Calculated properties

[GGA-PBEsol] isolated S adatom on Pd(100): distance to the nearest Pd atom (at the easiest hop's saddle) = 2.17 Å, height above the clean surface's outermost atom (at the easiest hop's saddle) = 1.62 Å, Bader charge (at the easiest hop's saddle) = -0.18 e, magnitude of its Hirshfeld spin moment (at the easiest hop's saddle) = 0.00 μB